DFT results

When a neutral S-on-Se antisite in Pb3S2Se (P-3m1) (36-atom cell, from the pure elements) is calculated with GGA-PBEsol (remark: doubtful), the E_f is -0.04 eV.
When a neutral indium vacancy defect in chalcopyrite lithium indium diselenide (supercell of 32 atoms) is calculated with GGA-PBEsol (remark: doubtful: the moment doesn't fit the electron count, so bands are partly filled on this k-mesh), the M_tot per cell is 0.877 μ_B and the highest spin moment of any atom is 0.155 μ_B.
We ran GGA-PBEsol on ordered ZnSe₀.₅S₀.₅ (P-4m2, no. 115) and found that its average electronic part of the relative permittivity is 6.717 and its polarization-averaged long-wavelength refractive index is 2.592.
When the (0001) facet of SnO₂ (tin dioxide) (P3₁21, no. 152) (t_film = 8.5 Å) is calculated with HSE06@PBE, the electron affinity χ is 5.62 eV. When SnO2 (P42/mnm) is measured, the electron affinity is 4.8 eV.